Formula, Case, Method, Remark, "Film–electrode spacing, measured from the outermost cations to the first electrode plane [Å]", Δz_buckling (first electrode layer) [Å], Areal Bader charge density of the nearer half of the electrode [e/nm²], Average Bader charge of the film's outermost N atoms [e], Maximum protrusion of film nitrogen beyond the film's outermost cations [Å]
wurtzite AlN(0001) thin-film capacitor with its top and bottom Ag(110) electrodes shorted together, "8 cation planes thick, fcc Ag strained to fit the film, abrupt single-domain model, at the interface that the polarization points toward", r2SCAN+rVV10, not checked against measurements; the electrode is strained by up to 7.0%; an electrode reconstructed, 2.38, 0.12, -4.64, -2.39, -0.59